1. rhombohedral TiCuAl₂ in R3m: PET-OMat-S (machine-learned potential) B0 104 GPa
2. trigonal ZrSn₂S₃Se₃ in P3m1: rVV10 B0 36 GPa
3. orthorhombic Ta₃Ir₅ in Amm2: MACE-MPA-0 (machine-learned potential) B0 325 GPa
4. tetragonal ScPtCd in I4mm: PBEsol B0 119 GPa
5. rhombohedral Rb₃SbF₆ in R3: PBEsol B0 21 GPa
6. orthorhombic ordered Sc₂Mo₀.₅W₀.₅N₄ in F222: MACE-MPA-0+D3(BJ) (machine-learned potential) B0 140 GPa
7. cubic ordered Mg₀.₇₅Zn₀.₂₅Se in P4̄3m: MACE-MPA-0 (machine-learned potential) B0 49 GPa
8. orthorhombic Y₂Pt₂Cu in Immm: PET-OMat-S (machine-learned potential) B0 109 GPa